Computed values

Within r²SCAN+rVV10 with HSE06 band edges, an Im-3m Mo (111) contact to I4₁/a SrMoO₄ (001) (remark: this method failed a lab check: a barrier's change between two metals on one substrate) is found to have an electron barrier of 0.580 eV and a hole barrier of 4.60 eV.
Within r²SCAN+rVV10, LaSF (P4/nmm) is found to have a formation energy of -3.5 eV/atom.
Within r²SCAN+rVV10, the SrO (110)/Co (0001) interface is found to have a spacing of 2.46 Å.
Within r²SCAN+rVV10, Fddd Sc2S3(001) on F-43m InP(110) is found to have a work of separation of 0.487 J/m², a shortest distance across of 2.73 Å and an interface dipole of -0.313 eV.